Calculated properties

Compound & Symmetry & Case & Method & Remark & Result & measured \\
\hline
scandium trichloride & - & 2D form & HSE03 & - & computed minimum direct energy gap 5.235 eV & - \\
CuSnO2 & - & sheet, -1.5% biaxial strain in its plane & GGA-PBE & - & ΔE vs. the undeformed cell 6.480 meV atom⁻¹ & - \\
hexagonal hafnium diboride & P6/mmm & keeping the AlB$_2$ lattice & r²SCAN & - & nearest-neighbor distance averaged over all atoms 1.944 Å; average nearest-neighbor distance at the 12-coordinate Hf site 2.374 Å & - \\
cubic Cs$_2$RbYF$_6$ & Fm-3m & - & GGA-PBEsol & - & electron band mass 0.46 m_e & - \\
tetragonal aluminum orthoniobate & P-4m2 & 2 GPa & GGA-PBE & - & cell length a 3.392 Å; c 5.176 Å; mass density 5.126 g/cc; nearest-neighbor distance averaged over all atoms 1.905 Å; shortest Al nearest-neighbour distance 1.906 Å; maximum distance from Al to its first-shell neighbors 1.906 Å & - \\
tetragonal Cu$_2$HgTiTe$_4$ & I-42m & - & r²SCAN & - & volume 29.0 A^3/atom & - \\
tetragonal Na$_4$CdTl$_3$ & P-4m2 & - & revPBE & - & volume 28.6 A^3/atom & - \\
MgZn7O8 & Pm & +0.8% biaxial strain in the (010) plane & GGA-PBE & - & reciprocal of the direction-averaged inverse hole effective mass 0.529 m_e; ΔE vs. the undeformed cell 0.779 meV atom⁻¹; average in-plane stress (tensile positive) 1.449 GPa & - \\
monoclinic ZrSi$_5$N$_8$ & Pm & (100) plane strained biaxially by -2.4% & GGA-PBE & - & cell length a 7.880 Å; b 2.932 Å; c 7.692 Å; mass density 3.595 g/cc; nearest-neighbor distance averaged over all atoms 1.747 Å; shortest N nearest-neighbour distance 1.682 Å & - \\
tetragonal elemental iron & I4/mmm & (001) plane strained biaxially by -1% & vdW-DF-C09 & - & magnetic moment per atom 0.00 μB/atom & Fe (bct, I4/mmm): saturation moment per atom = 2.2 μB (40 K, 0.8 nm film on MgO(001), Au capped, polarised neutron reflection) \\
monoclinic HfSnO$_4$ & P2$_1$/m & - & GGA-PBE & - & computed minimum direct energy gap 2.688 eV & - \\
germanium(II) telluride & - & 2D form & DFT-LDA & without LO-TO splitting & highest Γ-point phonon frequency 208 cm^-1 & - \\
Sc2O3 & R-3c & - & GGA-PBE & - & C$_{33}$ 246.2 GPa; C$_{44}$ 83.52 GPa & - \\
In7P3Sb4 & Imm2 & +0.5% uniaxial strain along [100] & GGA-PBE & - & ΔE vs. the undeformed cell 0.134 meV atom⁻¹; uniaxial tensile stress (negative in compression) 0.285 GPa & - \\
FeGaO$_2$Br$_2$ & - & 2D form, keeping the FeGaO$_2$Cl$_2$ lattice & DFT-LDA & doubtful & E$_{vac}$ − E$_{CBM}$ 5.96 eV & - \\
rhombohedral PtCo$_3$GeS$_2$ & R-3m & - & GGA-PBEsol & - & computed E$_g$ 0.00 eV & - \\
trigonal TiSi$_3$C$_4$ & P3m1 & - & GFN1-xTB (tight binding) & - & computed minimum direct energy gap 0.840 eV & - \\
GeSi5 & C2/m & - & PET-OMAD-S (machine-learned potential) & - & volume 20.4 A^3/atom & - \\
tetragonal MnCuZnAl & P4mm & shear strain of +3.38% between the [100] and [001] directions & GGA-PBEsol & - & D(E) averaged from about 0.4 eV below to about 0.4 eV above E$_F$ 0.458 states/eV per atom; spin polarisation near the Fermi level -21.16 %; maximum spin magnetic moment on a single atom 2.734 μ_B & - \\
Pb3SO6 & Cmcm & - & rev-vdW-DF2 & - & ΔE$_f$ -1.44 eV/atom & Pb3SO6 (phase not stated): formation enthalpy = -344 kcal/mol (298 K) \\
15R-ZnS & R3m & at 9 GPa & GGA-PBEsol & - & relative volume variation -8.874 % & - \\
D019 trititanium aluminide & - & uniaxial ε_[0001] = +1%, ε$_⊥$ = 0 & GGA-PBEsol & - & ΔE vs. the undeformed cell 0.566 meV atom⁻¹; uniaxial tensile stress (negative in compression) 2.284 GPa & - \\
rhombohedral CdZn$_3$S$_2$Se$_2$ & R3m & - & Stillinger-Weber (force field) & - & arithmetic mean of the Voigt and Reuss shear moduli 33.42 GPa; aggregate Young's modulus Y (VRH) 86.98 GPa; C$_{11}$ 119.8 GPa; C$_{12}$ 48.50 GPa; C$_{13}$ 48.47 GPa; C$_{33}$ 126.7 GPa & - \\
trigonal Bi$_2$TeSe & P3m1 & (0001) plane strained biaxially by +1% & PBE+D3(BJ) & - & cell length a 4.367 Å; c 22.89 Å; mass density 8.227 g/cc; nearest-neighbor distance averaged over all atoms 3.027 Å; shortest Se nearest-neighbour distance 2.913 Å; maximum distance from Se to its first-shell neighbors 3.126 Å & - \\